Computed values

gallium aluminum phosphide (GaAl3P4) (P-43m), C_i defect, alloy with ordered site occupancies
functional: r2SCAN with HSE06 band edges
remark: a lower state may be missing
ZPL energy for electron capture by the +1 charge state: 1.48 eV
reorganization energy for electron capture by the q = +1 defect: 0.35 eV
mean phonon energy Eph for capture of an electron by the +1 charge state: 58 meV
lower bound on the Huang–Rhys factor S for electron capture in charge state +1: 6.1
classical electron capture barrier ΔEb (initial charge +1): 0.90 eV
PL FWHM (300 K, electron capture, initial charge +1): 0.37 eV